We ran DFT-LDA on SnAgNi₂ (Fm3̄m) (+1.5% uniaxial strain parallel to [111]) and found that its density of states within about 0.2 eV of the Fermi energy is 0.543 states/eV per atom, its average vF is 6.326 10⁵ m/s, its ΔE vs. the undeformed cell is 1.943 meV atom⁻¹ and its uniaxial stress σ (positive in tension) is 2.892 GPa.
We ran DFT (PBE) on TlSbGe₂N₄ (I4̄) and found that its density of states within about 0.2 eV of the Fermi energy is 0.433 states/eV per atom.
We ran AM05 on NbHfSe₄ (P2/m) (at a pressure of 2 GPa) and found that its density of states within about 0.2 eV of the Fermi energy is 0.423 states/eV per atom.
When hexagonal close-packed nickel is calculated with DFT (PBEsol), the density of states within about 0.2 eV of the Fermi energy is 1.987 states/eV per atom, the degree of spin polarisation around EF is -82.92 % and the largest local magnetic moment (spin contribution) is 0.643 μB. In the lab, Ni (fcc, Fm-3m) shows an ordered moment of 0.6 μB (for Ni, 0 K, neutron diffraction).